According to transition-state theory on optB88-vdW//r2SCAN+rVV10, tetrakis(dimethylamido)hafnium adsorbed on a full inhibitor layer of pinacolborane (bound by HBpin → BC6H12O2* + ½ H2; 2.7 per nm²), less one molecule per cell, on bare W(110) (1.48 nm² cell) (remark: not checked against measurements; with estimated vibrations) has a Arrhenius activation energy of molecular desorption (250 °C) of 1.26 eV, a log10 of the rate constant of molecular desorption in s⁻¹ (150 °C) of 4.1, a log10 of the rate constant of molecular desorption in s⁻¹ (250 °C) of 7.0 and a log10 of the rate constant of molecular desorption in s⁻¹ (350 °C) of 8.9. At the transition-state theory on r2SCAN+rVV10 level, TiBr4 adsorbed on a full inhibitor layer of butanethiol (bound by BuSH → C4H9S* + ½ H2; 6.1 per nm²), less one molecule per cell, on bare copper(111) (in-plane cell area 1.48 nm²) (remark: not checked against measurements; with estimated vibrations) shows a Arrhenius activation energy of molecular desorption (400 °C) of 0.72 eV, a log10 of the prefactor of molecular desorption in s⁻¹ (400 °C) of 16.8, a log10 of the rate constant of molecular desorption in s⁻¹ (250 °C) of 9.8, a log10 of the rate constant of molecular desorption in s⁻¹ (400 °C) of 11.4 and a log10 of the rate constant of molecular desorption in s⁻¹ (550 °C) of 12.4. At the transition-state theory on rev-vdW-DF2//r2SCAN+rVV10 level, RuO4 adsorbed on a full inhibitor layer of (dimethylamino)dimethyl(octyl)silane (bound by SiMe2(nOct)(NMe2) + H* → SiC10H23* + C2H7N; 2.8 per nm²), less one molecule per cell, on amorphous SiO2 with 4.1 OH/nm² (in-plane cell area 1.45 nm²) (remark: not checked against measurements; a better pose may have been missed; one patch of a glass that a learned potential made; the reference layer relaxed to a lower form; the slab has a lower form; with estimated vibrations) shows a Arrhenius activation energy of molecular desorption (250 °C) of 0.26 eV, a log10 of the rate constant of molecular desorption in s⁻¹ (150 °C) of 12.2 and a log10 of the rate constant of molecular desorption in s⁻¹ (250 °C) of 12.9. At the transition-state theory on HSE06-D3(BJ)//r2SCAN+rVV10 level, tetrakis(dimethylamido)hafnium adsorbed on a full inhibitor layer of FC6H4NH2 (bound by FC6H4NH2 + OH* → C6H5NF* + H2O; 3.3 per nm²) on amorphous HfO2 with 6.7 OH/nm² (in-plane cell area 1.19 nm²) (remark: not checked against measurements; one patch of a glass that a learned potential made; with estimated vibrations) shows a Arrhenius activation energy of molecular desorption (250 °C) of 0.74 eV, a log10 of the rate constant of molecular desorption in s⁻¹ (150 °C) of 10.3, a log10 of the rate constant of molecular desorption in s⁻¹ (250 °C) of 12.0 and a log10 of the rate constant of molecular desorption in s⁻¹ (350 °C) of 13.1. According to transition-state theory on rev-vdW-DF2//r2SCAN+rVV10, bis(ethylcyclopentadienyl)ruthenium adsorbed on a full inhibitor layer of phenol (bound by phenol → C6H5O* + ½ H2; 2.5 per nm²), less one molecule per cell, on bare ruthenium(0001) (in-plane cell area 1.57 nm²) (remark: not checked against measurements; with estimated vibrations) has a Arrhenius activation energy of molecular desorption (250 °C) of 0.77 eV, a log10 of the rate constant of molecular desorption in s⁻¹ (150 °C) of 9.1, a log10 of the rate constant of molecular desorption in s⁻¹ (250 °C) of 10.9 and a log10 of the rate constant of molecular desorption in s⁻¹ (350 °C) of 12.0. According to transition-state theory on r2SCAN+rVV10, MoCl5 adsorbed on a full inhibitor layer of diethyl sulfide (bound by Et2S → C2H5S* + C2H5*; 2.2 per nm²) on bare TiN(100) (1.78 nm² cell) (remark: not checked against measurements; with estimated vibrations) has a Arrhenius activation energy of molecular desorption (400 °C) of 3.54 eV, a log10 of the prefactor of molecular desorption in s⁻¹ (400 °C) of 19.3, a log10 of the rate constant of molecular desorption in s⁻¹ (250 °C) of -14.8, a log10 of the rate constant of molecular desorption in s⁻¹ (400 °C) of -7.2 and a log10 of the rate constant of molecular desorption in s⁻¹ (550 °C) of -2.4.